{"formula": "lanthanum interstitial in amorphous InGaZnO4", "case": "EF at midgap", "xc": "r2SCAN+rVV10 on r2SCAN geometries", "remark": "not checked against measurements; a learned potential made the glass", "lowest-energy charge state [e]": 3}
{"formula": "iridium interstitial in amorphous Si3N4", "case": "EF at midgap", "xc": "r2SCAN+rVV10 on r2SCAN geometries", "remark": "not checked against measurements; a learned potential made the glass; no lower charge was tried; the guest binds to a flaw of the glass in some cells", "lowest-energy charge state [e]": -1}
{"formula": "gallium mononitride (GaN)", "sg": "#186", "case": "N-site H at a c-type TSD, [0001] Burgers vector, [0001] line, energetically preferred core among those found, defect–defect distance along the line 10.4 Å", "xc": "HSE06 on r2SCAN geometries", "remark": "not checked against measurements", "equilibrium charge state q at the dislocation core for EF = E_VBM + Eg/2 [e]": 1, "most stable charge state in the bulk with the Fermi level at mid-gap [e]": 2, "(+2/+1) transition level above the bulk valence band maximum for the defect at the dislocation core [eV]": 1.59, "(+1/0) transition level above the bulk valence band maximum for the defect at the dislocation core [eV]": 1.63, "(0/-1) transition level above the bulk valence band maximum for the defect at the dislocation core [eV]": 3.01, "ε(+2/0) − E_VBM in the bulk [eV]": 2.28}
{"formula": "added zinc atom in amorphous SiO2 of low density", "case": "EF at midgap", "xc": "HSE06 on r2SCAN geometries", "remark": "not checked against measurements; the glass is a bond-switching model; no lower charge was tried", "lowest-energy charge state [e]": 0.00}
{"formula": "elemental silicon (Si)", "sg": "#227", "case": "Sn_Si at a 60-degree perfect dislocation, Burgers vector 1/2⟨110⟩, line along ⟨110⟩, glide plane (111), core structure: glide set, with a 5/7 ring and its core atoms paired along the line, one defect per 15.4 Å of line", "xc": "HSE06 on r2SCAN geometries", "remark": "not checked against measurements", "equilibrium charge state q at the dislocation core for EF = E_VBM + Eg/2 [e]": 0.00, "most stable charge state in the bulk with the Fermi level at mid-gap [e]": 0.00}
{"formula": "germanium (Ge)", "sg": "#227", "case": "90° Shockley partial dislocation with an Cu interstitial, Burgers vector 1/6⟨112⟩, line along ⟨110⟩, glide plane (111), core structure: glide set, with the double-period reconstruction, one defect per 16.1 Å of line", "xc": "HSE06 on r2SCAN geometries", "remark": "not checked against measurements; an electronic state is unsure", "equilibrium charge state q at the dislocation core for EF = E_VBM + Eg/2 [e]": -1, "most stable charge state in the bulk with the Fermi level at mid-gap [e]": 1, "(+1/-1) transition level above the bulk valence band maximum for the defect at the dislocation core [eV]": 0.38}
{"formula": "an extra Zn atom in amorphous ZrO2", "case": "Fermi level at mid-gap", "xc": "PBEsol on r2SCAN geometries", "remark": "not checked against measurements; a learned potential made the glass", "lowest-energy charge state [e]": 2}
{"formula": "an extra La atom in organosilicate glass (SiCOH) with one methyl group to three Si", "case": "Fermi level at mid-gap", "xc": "PBEsol on r2SCAN geometries", "remark": "not checked against measurements; the glass is a bond-switching model; a higher charge may be more stable", "lowest-energy charge state [e]": 1}
{"formula": "an extra Sn atom in hydrogenated amorphous silicon carbonitride (SiCN:H) with 39% H", "case": "Fermi level at mid-gap", "xc": "HSE06 on r2SCAN geometries", "remark": "not checked against measurements; the glass is a bond-switching model; no lower charge was tried", "lowest-energy charge state [e]": 0.00}
{"formula": "molybdenum interstitial in amorphous Ta2O5", "case": "EF at midgap", "xc": "HSE06 on r2SCAN geometries", "remark": "not checked against measurements; a learned potential made the glass", "lowest-energy charge state [e]": 5}
{"formula": "an extra Ru atom in amorphous HfSiO4", "case": "Fermi level at mid-gap", "xc": "HSE06 on r2SCAN geometries", "remark": "not checked against measurements; a learned potential made the glass", "lowest-energy charge state [e]": 2}
{"formula": "Co interstitial in hydrogenated amorphous silicon nitride (a-SiN:H, 20 at.% H)", "case": "EF at midgap", "xc": "DFT-r2SCAN", "remark": "not checked against measurements; the glass is a bond-switching model; no lower charge was tried", "lowest-energy charge state [e]": 0.00}
{"formula": "SiC", "sg": "P63mc", "case": "V on Si's site at the C core of the basal 30° Shockley partial, 4H polytype, Burgers vector 1/3⟨1-100⟩, line along ⟨11-20⟩, glide plane (0001), core structure: glide set, with its core atoms paired along the line, one defect per 12.3 Å of line", "xc": "HSE06 on r2SCAN geometries", "remark": "not checked against measurements", "equilibrium charge state q at the dislocation core for EF = E_VBM + Eg/2 [e]": 0.00, "most stable charge state in the bulk with the Fermi level at mid-gap [e]": 0.00, "(+1/0) transition level above the bulk valence band maximum for the defect at the dislocation core [eV]": 0.68, "(0/-2) transition level above the bulk valence band maximum for the defect at the dislocation core [eV]": 2.28, "ε(+1/0) − E_VBM in the bulk [eV]": 1.05, "ε(0/-1) − E_VBM in the bulk [eV]": 1.96}
{"formula": "aluminium nitride (AlN)", "sg": "#186", "case": "substitutional Mg on the Al site at a mixed-type threading dislocation with b = a + c, b = (1/3)⟨11-23⟩, u = [0001], gliding on (1-100), lowest-energy core of those found, linear defect density 1/(10.0 Å)", "xc": "HSE06 on r2SCAN geometries", "remark": "not checked against measurements", "equilibrium charge state q at the dislocation core for EF = E_VBM + Eg/2 [e]": -1, "most stable charge state in the bulk with the Fermi level at mid-gap [e]": -1, "(+1/-1) transition level above the bulk valence band maximum for the defect at the dislocation core [eV]": 1.96, "ε(0/-1) − E_VBM in the bulk [eV]": 0.65}
{"formula": "tin interstitial in amorphous SiO2", "case": "EF at midgap", "xc": "PBEsol on r2SCAN geometries", "remark": "not checked against measurements; a learned potential made the glass", "lowest-energy charge state [e]": 1}
{"formula": "Al dissolved interstitially in low-k organosilicate glass (SiCOH) with two CH3 groups for every three Si", "case": "EF at midgap", "xc": "HSE06 on r2SCAN geometries", "remark": "not checked against measurements; the glass is a bond-switching model", "lowest-energy charge state [e]": 1}